{"compound": "zinc-blende boron nitride", "system": "B-site vacancy, charge -1, spin 1, about Cs symmetry, nucleus: B with 4 N at 1.52 to 1.59 Å, 1.52 Å from the atom with the most spin, mean of 4 alike", "method": "DD-PBE0 on HSE06 geometries", "¹¹B Fermi contact term A_iso [MHz]": -8.33, "A_dip(¹¹B) (A∥ = A_iso + 2A_dip) [MHz]": 1.47, "¹¹B quadrupolar coupling constant CQ [MHz]": 0.44, "spin-up minus spin-down electron count in the atom's Voronoi cell [electrons]": -0.004}
{"compound": "4H-carborundum", "system": "B–B complex (B_C–B_Si), 4H polytype, charge -1, spin 1/2, on the hexagonal site of Si and the quasi-cubic site of C, about Cs symmetry, nucleus: B with 3 C at 1.69 to 1.70 Å, part of the defect, 2.05 Å from the atom with the most spin", "method": "DD-PBE0 on HSE06 geometries", "¹¹B Fermi contact term A_iso [MHz]": 10.8, "A_dip(¹¹B) (A∥ = A_iso + 2A_dip) [MHz]": 16.7, "¹¹B quadrupolar coupling constant CQ [MHz]": 1.76, "spin-up minus spin-down electron count in the atom's Voronoi cell [electrons]": 0.207}